DFT results

[r²SCAN] CaMg₃Se₄ (space group No. 221): volume per atom = 22.0 Å³ per atom
[GGA-PBEsol] TiVO₄ (space group No. 113), antimony dopant on a vanadium site (Sb_V), on 1 of 4 sublattice sites: lattice parameter along the a axis = 4.591 Å, cell length c = 5.877 Å, mean dopant-site bond length (CN = 6) = 1.992 Å, relative change in volume per atom = 3.152 %
[rev-vdW-DF2] TiAsI (space group No. 156), two-dimensional crystal, 1 layer thick: formation energy per atom = -0.62 eV per atom
[PET-OMAD-S (machine-learned potential)] Ti2SiGe (space group C2/m), Sb substituting for Si, 1 in 7: ΔE_sub = 0.55 eV
[GGA-PBEsol] CuGaS2 (space group P3m1), (11-20) surface, 7.5 Å film: electron affinity (EA) = 4.18 eV
[revTPSS] CaCl2-type CaBr₂ (001) surface (space group No. 58), 10.8-Å-thick slab: valence band maximum below the vacuum level = 6.52 eV
[GGA-PBE] WMoSe₄ (space group No. 187), neutral oxygen interstitial (Oᵢ), 24-atom supercell, elemental reference states (remark: doubtful: it includes the strain energy of another functional's geometry): ΔEf = 1.37 eV
[HSE] Mo₄SSeTe₆ (space group No. 156): calculated largest Eg near the Fermi energy = 0.290 eV, calculated energy gap between occupied and unoccupied states = 0.290 eV